| Compound | System | Theory | Remark | Result |
|---|---|---|---|---|
| AlMe2Cl adsorbed on dried amorphous SiO2, with strained, exposed Si and 1.4 free OH per nm² | coverage 0.69 per nm², intact | r²SCAN+rVV10 | this method missed its lab check; one small patch, and a learned potential made the glass; counts from the monomer, though the vapour can be largely dimers; the surface is metastable, as it has a lower form; at best metastable, as a reacted form is lower in r2SCAN+rVV10 | adsorption energy (negative if bound) -1.79 eV |
| CO adsorbed on Si(110), with one H on each top Si atom | coverage 0.80 per nm², intact | ωB97M-V//r²SCAN+rVV10 | not checked against measurements | adsorption energy (negative if bound) -0.11 eV |
| atomic H adsorbed on hydroxylated α-Al2O3(1-102), with 4.1 terminal OH and 4.1 bridging OH per nm² | coverage 0.82 per nm² | r²SCAN+rVV10 | not checked against measurements | adsorption energy (negative if bound) -0.76 eV; E_ads (vs. ½ H2) 1.58 eV |